Computed values

compound & method & remark & thermochemical threshold at 0 K [eV] \\
\hline
the gas-phase dissociative ionization e⁻ + RuCpMe(CO)2 → RuCp(CO)2 + CH3⁺ + 2 e⁻ & ωB97M-V//ωB97X-D3(BJ) & not checked against measurements & 12.07 \\